Task: estimate the HSE06 result for tetragonal TaAsO₅ in #129 (-2.4% uniaxial deformation along [110]).
Answer: theoretical electronic band gap 5.7 eV

Task: estimate the HSE06 result for trigonal Y₂CN₂O₂ in #164.
Answer: theoretical electronic band gap 5.2 eV

Q: What does PET-OMAD-S+D3(BJ) (machine-learned potential) give for Sc2In2YN5 in R3m?
A: The elastic stiffness constant C44 is 96.54 GPa, the ν (Hill average) is 0.251, the longitudinal sound speed in the polycrystalline material is 7.126 km/s, the polycrystalline transverse sound velocity is 4.109 km/s and the θ_D from elastic constants is 593.0 K.

Q: What does PBEsol give for Al3B2As5 in R3m (on the lattice of Ga3B2As5)?
A: The lowest zone-centre optic mode frequency (negative when imaginary) is 47.85 cm-1.